First-principles data

Within rev-vdW-DF2, CH$_{2}$NCH$_{2}$* → CH$_{2}$NCH* + H* on Ir(111) is found to have a C-H bond length in the transition state (breaking bond) of 1.37 Å, a magnitude of the TS imaginary frequency with the slab atoms held fixed of 460 cm^-1, a Bader charge on the adsorbate in the transition state (net) of -0.11 e and a ZPE correction to the forward barrier of -0.12 eV.
CHC* → C2* + H* on Rh(111) was studied in rev-vdW-DF2, where its C-H bond length in the transition state (breaking bond) equals 1.63 Å, its magnitude of the TS imaginary frequency with the slab atoms held fixed equals 947 cm^-1, its Bader charge on the adsorbate in the transition state (net) equals -0.59 e and its ZPE correction to the forward barrier equals -0.15 eV.
Within rev-vdW-DF2, the CH$_{3}$CH* → CH$_{2}$CH* + H* step on the Si-terminated PtSi(011) slab (axes b < a < c) is found to have a C-H bond length in the transition state (breaking bond) of 1.35 Å, a magnitude of the TS imaginary frequency with the slab atoms held fixed of 835 cm^-1, a Bader charge on the adsorbate in the transition state (net) of -0.82 e and a ZPE correction to the forward barrier of -0.15 eV.
Within rev-vdW-DF2, CH$_{3}$CH$_{2}$CHC* → CH$_{3}$CHCHC* + H* on Co(0001) is found to have a C-H bond length in the transition state (breaking bond) of 1.46 Å, a magnitude of the TS imaginary frequency with the slab atoms held fixed of 676 cm^-1, a Bader charge on the adsorbate in the transition state (net) of -0.60 e and a ZPE correction to the forward barrier of -0.15 eV.
Within rev-vdW-DF2, Mo(acac)2 + O → Mo(CH$_{3}$C(O)CHC(CH$_{2}$)O)(acac) + OH (all species adsorbed on Mo(321)) (acac: acetylacetonate) is found to have a C-H bond length in the transition state (breaking bond) of 1.40 Å, a length of the forming H-O bond in the transition state of 1.21 Å, a magnitude of the TS imaginary frequency with the slab atoms held fixed of 1294 cm^-1, a Bader charge on the adsorbate in the transition state (net) of -3.13 e and a ZPE correction to the forward barrier of -0.13 eV.
Within rev-vdW-DF2, the reaction Ru(acac)2(CO)2* + O* → Ru(CH3C(O)CHC(CH2)O)(acac)(CO)2* + OH* on Ru(0001) (acac: acetylacetonate) is found to have a C-H bond length in the transition state (breaking bond) of 1.47 Å, a length of the forming H-O bond in the transition state of 1.16 Å, a magnitude of the TS imaginary frequency with the slab atoms held fixed of 1133 cm^-1, a Bader charge on the adsorbate in the transition state (net) of -1.62 e and a ZPE correction to the forward barrier of -0.09 eV.
the reaction CH$_{3}$CCH$_{3}$(a) → CH$_{3}$CCH$_{2}$(a) + H(a) on Al-terminated γ-TiAl(110) was studied in rev-vdW-DF2, where its C-H bond length in the transition state (breaking bond) equals 1.55 Å, its magnitude of the TS imaginary frequency with the slab atoms held fixed equals 1044 cm^-1, its Bader charge on the adsorbate in the transition state (net) equals -1.95 e and its ZPE correction to the forward barrier equals -0.21 eV.
Within rev-vdW-DF2, C$_{2}$H$_{5}$* → C$_{2}$H$_{4}$* + H* on Al/Ni-terminated NiAl(110) with 4.3 preadsorbed CN per nm² (slab area 0.94 × 10⁻¹⁴ cm² per cell) (remark: the search may have missed a lower arrangement of the layer) is found to have a C-H bond length in the transition state (breaking bond) of 1.52 Å, a magnitude of the TS imaginary frequency with the slab atoms held fixed of 878 cm^-1, a Bader charge on the adsorbate in the transition state (net) of -0.30 e and a ZPE correction to the forward barrier of -0.13 eV.